DFT results

Calculations on an O atom (bonded to 3 In; 3.66 Å from the defect) at an O vacancy holding two H (charge 0; as two H on metals; the missing O was bonded to 2 In and 2 Zn; nearest metals In at 2.1 Å, Zn at 2.2 Å, Zn at 2.3 Å, In at 2.3 Å and Zn at 3.3 Å) in a-In-Zn-O (cation ratio In:Zn = 2:1) with HSE06 on r2SCAN geometries (remark: such values missed their lab check; a learned potential made the glass) yield a ¹⁷O quadrupole coupling C_Q (eQV_zz/h) of 4.22 MHz.

With DFT-r2SCAN, we obtain for an O atom (bonded to 4 In; 3.10 Å from the defect) at interstitial H (charge -1; as a hydroxyl; nearest metals In at 2.6 Å, In at 2.7 Å, In at 2.7 Å, In at 2.8 Å and In at 2.9 Å) in amorphous In$_2$O$_3$ (a-In$_2$O$_3$) (remark: such values missed their lab check; a learned potential made the glass; it may ionize in a larger cell; metals trap two of the electrons, and in HSE06 such forms are almost never as stable as charge +1) a ¹⁷O quadrupole coupling C_Q (eQV_zz/h) of 3.33 MHz and an electric-field-gradient (EFG) asymmetry η of 0.52.

Calculations on an O atom (bonded to 2 In, 1 Ga and 1 Zn; 3.71 Å from the defect) at interstitial H (charge -1; as H on metal; nearest metals In at 1.9 Å, Zn at 1.9 Å, Zn at 2.5 Å, In at 3.2 Å and In at 3.3 Å) in amorphous InGaZnO$_4$ quenched at 3 K/ps with HSE06 on r2SCAN geometries (remark: such values missed their lab check; a learned potential made the glass; usually not the lowest form at this charge; includes a lasting rearrangement of the glass) yield a ¹⁷O quadrupole coupling C_Q (eQV_zz/h) of -1.59 MHz.

With LAK on r2SCAN geometries, we obtain for an O atom (bonded to 1 In and 2 Ga; 3.18 Å from the defect) at an O vacancy holding one H (charge +1; as H on metal; the missing O was bonded to 3 In and 1 Ga; nearest metals In at 2.1 Å, In at 2.4 Å, In at 2.5 Å, Ga at 3.2 Å and Ga at 3.4 Å) in a-In-Ga-O (cation ratio In:Ga = 3:1) (remark: such values missed their lab check; a learned potential made the glass; includes a lasting rearrangement of the glass) a ¹⁷O quadrupole coupling C_Q (eQV_zz/h) of 5.20 MHz.

With LAK on r2SCAN geometries, we obtain for an O atom (bonded to 2 In and 2 Zn; 2.45 Å from the defect) at an O vacancy holding one H (charge -1; as H on metal; the missing O was bonded to 1 In and 3 Zn; nearest metals In at 1.4 Å, Zn at 1.8 Å, Zn at 2.1 Å, Zn at 2.7 Å and Zn at 3.3 Å) in amorphous In-Zn oxide (In:Zn = 1:3) (remark: such values missed their lab check; a learned potential made the glass; it may ionize in a larger cell; metals trap two of the electrons, and in HSE06 such forms are almost never as stable as charge +1; the sign means little, as η is near 1) a ¹⁷O quadrupole coupling C_Q (eQV_zz/h) of 1.56 MHz.

With r2SCAN with semicore states, we obtain for an O atom (bonded to 4 In at 2.13 to 2.24 Å) in a-In-Zn-O (cation ratio In:Zn = 5:1) (defect-free, melt-quenched sample 2) (remark: such values missed their lab check; a learned potential made the glass) a ¹⁷O quadrupole coupling C_Q (eQV_zz/h) of 2.03 MHz.

With DFT-r2SCAN, we obtain for an O atom (bonded to 3 In; 3.95 Å from the defect) at an O vacancy holding one H (charge +1; as H on metal; the missing O was bonded to 4 In; nearest metals In at 2.0 Å, In at 2.3 Å, In at 2.5 Å, In at 2.7 Å and In at 3.6 Å) in amorphous oxide with a metal composition of In:Ga:Zn = 2:1:1 (remark: such values missed their lab check; a learned potential made the glass) a ¹⁷O quadrupole coupling C_Q (eQV_zz/h) of -5.13 MHz and an electric-field-gradient (EFG) asymmetry η of 0.80.

Calculations on an O atom (bonded to 4 In and 1 Ga; to 3 In and 1 Ga without the defect; 3.34 Å from the defect) at interstitial H (charge -1; as a hydroxyl; nearest metals Ga at 2.5 Å, In at 2.7 Å, In at 3.0 Å, In at 3.0 Å and In at 3.3 Å) in amorphous oxide with a metal composition of In:Ga:Zn = 3:1:1 with LAK on r2SCAN geometries (remark: such values missed their lab check; a learned potential made the glass; it may ionize in a larger cell; metals trap two of the electrons, and in HSE06 such forms are almost never as stable as charge +1; includes a lasting rearrangement of the glass; the sign means little, as η is near 1) yield a ¹⁷O quadrupole coupling C_Q (eQV_zz/h) of -1.80 MHz.

With DFT-r2SCAN, we obtain for an O atom (bonded to 2 In and 1 Ga; 3.54 Å from the defect) at interstitial H (charge -1; as H on metal; nearest metals Ga at 1.6 Å, In at 2.7 Å, Zn at 2.8 Å, In at 3.1 Å and Ga at 3.5 Å) in amorphous oxide with a metal composition of In:Ga:Zn = 2:2:1 (remark: such values missed their lab check; a learned potential made the glass; usually not the lowest form at this charge; includes a lasting rearrangement of the glass) a ¹⁷O quadrupole coupling C_Q (eQV_zz/h) of 4.81 MHz and an electric-field-gradient (EFG) asymmetry η of 0.15.

Calculations on an O atom (bonded to 3 In and 1 Zn at 1.99 to 2.28 Å) in amorphous oxide with a metal composition of In:Ga:Zn = 4:2:3 (defect-free, melt-quenched sample 4) with r2SCAN with semicore states (remark: such values missed their lab check; a learned potential made the glass) yield a ¹⁷O quadrupole coupling C_Q (eQV_zz/h) of 2.11 MHz.

Calculations on an O atom (bonded to 1 In, 1 Ga and 2 Zn at 1.79 to 2.35 Å) in amorphous oxide with a metal composition of In:Ga:Zn = 1:3:6 (defect-free, melt-quenched sample 3) with DFT-r2SCAN (remark: such values missed their lab check; a learned potential made the glass) yield a ¹⁷O quadrupole coupling C_Q (eQV_zz/h) of -3.33 MHz and an electric-field-gradient (EFG) asymmetry η of 0.75.

With HSE06 on r2SCAN geometries, we obtain for an O atom (bonded to 3 In and 1 Zn; 3.54 Å from the defect) at an O vacancy (charge 0; the missing O was bonded to 2 In and 3 Zn; nearest metals Zn at 2.0 Å, In at 2.0 Å, Zn at 2.1 Å, In at 2.2 Å and Zn at 2.5 Å) in amorphous In-Zn oxide (In:Zn = 1:2) (remark: such values missed their lab check; a learned potential made the glass; it may ionize in a larger cell) a ¹⁷O quadrupole coupling C_Q (eQV_zz/h) of 2.01 MHz.

With LAK on r2SCAN geometries, we obtain for an O atom (bonded to 2 In, 1 Ga and 1 Zn; 3.51 Å from the defect) at interstitial H (charge -1; as H on metal; nearest metals Zn at 1.6 Å, In at 2.0 Å, Zn at 3.0 Å, Ga at 3.1 Å and Zn at 3.2 Å) in amorphous In-Ga-Zn oxide (In:Ga:Zn = 5:1:6) (remark: such values missed their lab check; a learned potential made the glass; usually not the lowest form at this charge) a ¹⁷O quadrupole coupling C_Q (eQV_zz/h) of 1.12 MHz.

Calculations on an O atom (bonded to 2 In and 1 Ga; to 2 In and 2 Ga without the defect; 2.69 Å from the defect) at interstitial H (charge +1; as a hydroxyl; nearest metals Ga at 2.3 Å, In at 2.5 Å, Ga at 2.7 Å, Ga at 2.8 Å and In at 3.1 Å) in a-In-Ga-O (cation ratio In:Ga = 1:2) with HSE06 on r2SCAN geometries (remark: such values missed their lab check; a learned potential made the glass) yield a ¹⁷O quadrupole coupling C_Q (eQV_zz/h) of 5.24 MHz.

Calculations on an O atom (bonded to 2 In and 1 Ga at 1.84 to 2.28 Å) in amorphous oxide with a metal composition of In:Ga:Zn = 2:1:3 (defect-free, melt-quenched sample 2) with LAK on r2SCAN geometries (remark: such values missed their lab check; a learned potential made the glass; the sign means little, as η is near 1) yield a ¹⁷O quadrupole coupling C_Q (eQV_zz/h) of -3.75 MHz.

With HSE06 on r2SCAN geometries, we obtain for an O atom (bonded to 2 Ga and 1 Zn; 3.30 Å from the defect) at interstitial H (charge -1; as a hydroxyl; nearest metals Ga at 2.2 Å, Ga at 2.4 Å, Zn at 2.4 Å, Zn at 2.6 Å and Zn at 2.7 Å) in amorphous Ga-Zn oxide (Ga:Zn = 1:1) (remark: such values missed their lab check; a learned potential made the glass; metals trap two of the electrons, and in HSE06 such forms are almost never as stable as charge +1; includes a lasting rearrangement of the glass) a ¹⁷O quadrupole coupling C_Q (eQV_zz/h) of -5.22 MHz.

Calculations on an O atom (bonded to 2 In and 1 Ga; 3.86 Å from the defect) at interstitial H (charge +1; as a hydroxyl; nearest metals Ga at 2.4 Å, In at 2.6 Å, In at 2.9 Å, Zn at 3.0 Å and Ga at 3.1 Å) in amorphous oxide with a metal composition of In:Ga:Zn = 2:3:1 with LAK on r2SCAN geometries (remark: such values missed their lab check; a learned potential made the glass; includes a lasting rearrangement of the glass) yield a ¹⁷O quadrupole coupling C_Q (eQV_zz/h) of 4.46 MHz.

Calculations on an O atom (bonded to 1 In, 1 Ga and 1 Zn; 3.11 Å from the defect) at an O vacancy (charge 0; the missing O was bonded to 2 In and 2 Zn; nearest metals Zn at 1.7 Å, In at 2.2 Å, In at 2.6 Å, Zn at 3.0 Å and Ga at 3.1 Å) in amorphous In-Ga-Zn oxide (In:Ga:Zn = 1:1:2) with DFT-r2SCAN (remark: such values missed their lab check; a learned potential made the glass) yield a ¹⁷O quadrupole coupling C_Q (eQV_zz/h) of 3.89 MHz and an electric-field-gradient (EFG) asymmetry η of 0.83.

Calculations on an O atom (bonded to 2 Ga and 1 Zn; 3.29 Å from the defect) at interstitial H (charge -1; as a hydroxyl; nearest metals Ga at 2.3 Å, Zn at 2.3 Å, Zn at 2.4 Å, Zn at 2.6 Å and Zn at 2.7 Å) in amorphous Ga-Zn oxide (Ga:Zn = 1:2) with LAK on r2SCAN geometries (remark: such values missed their lab check; a learned potential made the glass; metals trap two of the electrons, and in HSE06 such forms are almost never as stable as charge +1; includes a lasting rearrangement of the glass) yield a ¹⁷O quadrupole coupling C_Q (eQV_zz/h) of 4.77 MHz.

Calculations on an O atom (bonded to 3 In at 2.00 to 2.19 Å) in amorphous oxide with a metal composition of In:Ga:Zn = 4:1:1 (defect-free, melt-quenched sample 3) with LAK on r2SCAN geometries (remark: such values missed their lab check; a learned potential made the glass) yield a ¹⁷O quadrupole coupling C_Q (eQV_zz/h) of 4.37 MHz.

Calculations on an O atom (bonded to 1 Ga and 3 Zn; 2.44 Å from the defect) at an O vacancy holding one H (charge -1; as H on metal; the missing O was bonded to 2 Ga and 1 Zn; nearest metals Ga at 1.7 Å, Zn at 1.8 Å, Ga at 2.5 Å, Zn at 3.1 Å and Zn at 3.3 Å) in a-Ga-Zn-O (cation ratio Ga:Zn = 1:5) with HSE06 on r2SCAN geometries (remark: such values missed their lab check; a learned potential made the glass; metals trap two of the electrons, and in HSE06 such forms are almost never as stable as charge +1; the sign means little, as η is near 1) yield a ¹⁷O quadrupole coupling C_Q (eQV_zz/h) of 3.23 MHz.

Calculations on an O atom (bonded to 1 In and 2 Zn; 3.08 Å from the defect) at an O vacancy (charge 0; the missing O was bonded to 3 In; nearest metals In at 1.8 Å, In at 1.9 Å, In at 2.5 Å, In at 3.2 Å and Zn at 3.5 Å) in amorphous oxide with a metal composition of In:Ga:Zn = 2:1:2 with HSE06 on r2SCAN geometries (remark: such values missed their lab check; a learned potential made the glass) yield a ¹⁷O quadrupole coupling C_Q (eQV_zz/h) of 5.02 MHz.

Calculations on an O atom (bonded to 2 In and 2 Ga; 2.73 Å from the defect) at an O vacancy holding one H (charge -1; as H on metal; the missing O was bonded to 3 In and 1 Ga; nearest metals In at 2.0 Å, Ga at 2.1 Å, In at 2.2 Å, In at 2.4 Å and Ga at 3.2 Å) in a-In-Ga-O (cation ratio In:Ga = 1:1) with DFT-r2SCAN (remark: such values missed their lab check; a learned potential made the glass; it may ionize in a larger cell; metals trap two of the electrons, and in HSE06 such forms are almost never as stable as charge +1) yield a ¹⁷O quadrupole coupling C_Q (eQV_zz/h) of -1.86 MHz and an electric-field-gradient (EFG) asymmetry η of 0.75.

Calculations on an O atom (bonded to 3 Ga; 3.53 Å from the defect) at interstitial H (charge -1; as H on metal; nearest metals Ga at 1.6 Å, Ga at 2.0 Å, Ga at 2.7 Å, Ga at 2.8 Å and Ga at 3.2 Å) in amorphous Ga2O3 with LAK on r2SCAN geometries (remark: such values missed their lab check; a learned potential made the glass; usually not the lowest form at this charge) yield a ¹⁷O quadrupole coupling C_Q (eQV_zz/h) of 5.10 MHz.